[r2SCAN] orthorhombic La₂Pd₈P [Amm2]: reflectance (450 nm) = 54 %, reflectance (550 nm) = 58 %, reflectance (633 nm) = 59 %, reflectance (650 nm) = 58 %
[r2SCAN] orthorhombic NaBaRh₄P₄ [Cmmm]: reflectance (450 nm) = 40 %, reflectance (550 nm) = 37 %, reflectance (633 nm) = 37 %, reflectance (650 nm) = 37 %
[r2SCAN] triclinic Au₈In₂Bi [P-1]: reflectance (450 nm) = 64 %, reflectance (550 nm) = 70 %, reflectance (633 nm) = 74 %, reflectance (650 nm) = 75 %
[r2SCAN] Cr2MnFe [F-43m]: reflectance (450 nm) = 56 %, reflectance (550 nm) = 53 %, reflectance (633 nm) = 51 %, reflectance (650 nm) = 51 %
[r2SCAN] tetragonal YPtZnAl₂ [I4mm]: reflectance (450 nm) = 52 %, reflectance (550 nm) = 54 %, reflectance (633 nm) = 59 %, reflectance (650 nm) = 61 %
[r2SCAN+rVV10] La6AsP5 [C2/m]: reflectance (450 nm) = 30 %, reflectance (550 nm) = 31 %, reflectance (633 nm) = 33 %, reflectance (650 nm) = 34 %
[r2SCAN] hexagonal Ti₂CoGa₃ [P6₃/mmc]: reflectance (450 nm) = 49 %, reflectance (550 nm) = 53 %, reflectance (633 nm) = 54 %, reflectance (650 nm) = 53 %
[r2SCAN] hexagonal GdAu₂Zn₃ [P6/mmm]: reflectance (450 nm) = 44 %, reflectance (550 nm) = 53 %, reflectance (633 nm) = 62 %, reflectance (650 nm) = 63 %
[r2SCAN] rhombohedral Y₃MgSc₃Se₈ [R-3m]: reflectance (450 nm) = 15 %, reflectance (550 nm) = 6 %, reflectance (633 nm) = 13 %, reflectance (650 nm) = 16 %
[r2SCAN] monoclinic MgSc₃Hf₂N₆ [C2/m]: reflectance (450 nm) = 25 %, reflectance (550 nm) = 15 %, reflectance (633 nm) = 9 %, reflectance (650 nm) = 8 %
[r2SCAN] monoclinic La₃Cu₂Ag₂ [C2/m]: reflectance (450 nm) = 44 %, reflectance (550 nm) = 54 %, reflectance (633 nm) = 65 %, reflectance (650 nm) = 66 %
[r2SCAN] Au3In4 [C2/m]: reflectance (450 nm) = 78 %, reflectance (550 nm) = 74 %, reflectance (633 nm) = 70 %, reflectance (650 nm) = 70 %
[r2SCAN] rhombohedral La₂CoAu [R-3m]: reflectance (450 nm) = 62 %, reflectance (550 nm) = 65 %, reflectance (633 nm) = 62 %, reflectance (650 nm) = 63 %
[r2SCAN] tetragonal LaRu₂As₂ [P4/nmm]: reflectance (450 nm) = 39 %, reflectance (550 nm) = 50 %, reflectance (633 nm) = 51 %, reflectance (650 nm) = 51 %
[r2SCAN] tetragonal Sc₄PdZn₃ [P4/mmm]: reflectance (450 nm) = 41 %, reflectance (550 nm) = 45 %, reflectance (633 nm) = 51 %, reflectance (650 nm) = 52 %
[r2SCAN] monoclinic BaRh₃P₂ [C2/m]: reflectance (450 nm) = 46 %, reflectance (550 nm) = 52 %, reflectance (633 nm) = 53 %, reflectance (650 nm) = 53 %
[r2SCAN] orthorhombic Mg₄AuSn₂ [Cmmm]: reflectance (450 nm) = 68 %, reflectance (550 nm) = 64 %, reflectance (633 nm) = 60 %, reflectance (650 nm) = 59 %
[r2SCAN] tetragonal Ba₂Au₄In₂Ga [I4/mmm]: reflectance (450 nm) = 50 %, reflectance (550 nm) = 54 %, reflectance (633 nm) = 63 %, reflectance (650 nm) = 65 %
[r2SCAN] tetragonal Cr₄MnAl [P4/mmm]: reflectance (450 nm) = 48 %, reflectance (550 nm) = 47 %, reflectance (633 nm) = 48 %, reflectance (650 nm) = 49 %
[r2SCAN] tetragonal IrInGe [P4/nmm]: reflectance (450 nm) = 46 %, reflectance (550 nm) = 45 %, reflectance (633 nm) = 55 %, reflectance (650 nm) = 60 %
[r2SCAN+rVV10] hexagonal SrNiSb [P-6m2]: reflectance (450 nm) = 25 %, reflectance (550 nm) = 49 %, reflectance (633 nm) = 39 %, reflectance (650 nm) = 38 %
[r2SCAN] rhombohedral SrRh₆Ga₁₂ [R-3m]: reflectance (450 nm) = 51 %, reflectance (550 nm) = 48 %, reflectance (633 nm) = 54 %, reflectance (650 nm) = 54 %
[r2SCAN] cubic PdPtCu₂ [Fm-3m]: reflectance (450 nm) = 57 %, reflectance (550 nm) = 62 %, reflectance (633 nm) = 64 %, reflectance (650 nm) = 64 %
[r2SCAN] tetragonal Cu₄In [I4/m]: reflectance (450 nm) = 52 %, reflectance (550 nm) = 43 %, reflectance (633 nm) = 91 %, reflectance (650 nm) = 93 %
[r2SCAN] tetragonal Fe₆AlSi [P4/mmm]: reflectance (450 nm) = 53 %, reflectance (550 nm) = 62 %, reflectance (633 nm) = 67 %, reflectance (650 nm) = 66 %
[r2SCAN] orthorhombic Ti₇NiC₅ [Cmcm]: reflectance (450 nm) = 46 %, reflectance (550 nm) = 47 %, reflectance (633 nm) = 48 %, reflectance (650 nm) = 49 %
[r2SCAN] YZrCu2 [P4/mmm]: reflectance (450 nm) = 41 %, reflectance (550 nm) = 46 %, reflectance (633 nm) = 49 %, reflectance (650 nm) = 49 %
[r2SCAN+rVV10] monoclinic TiH₂Te₂ [C2/m]: reflectance (450 nm) = 27 %, reflectance (550 nm) = 28 %, reflectance (633 nm) = 20 %, reflectance (650 nm) = 20 %
[r2SCAN] tetragonal Zr₅AlSb₂ [I4/mcm]: reflectance (450 nm) = 41 %, reflectance (550 nm) = 45 %, reflectance (633 nm) = 48 %, reflectance (650 nm) = 50 %
[r2SCAN] cubic Y₄Rh₇Sb₆ [Im-3m]: reflectance (450 nm) = 43 %, reflectance (550 nm) = 50 %, reflectance (633 nm) = 54 %, reflectance (650 nm) = 54 %
[r2SCAN+rVV10] orthorhombic Ta₄BTe₈ [Pbam]: reflectance (450 nm) = 41 %, reflectance (550 nm) = 39 %, reflectance (633 nm) = 37 %, reflectance (650 nm) = 37 %
[r2SCAN] orthorhombic Mg₃In₂Sn [Cmmm]: reflectance (450 nm) = 82 %, reflectance (550 nm) = 74 %, reflectance (633 nm) = 74 %, reflectance (650 nm) = 79 %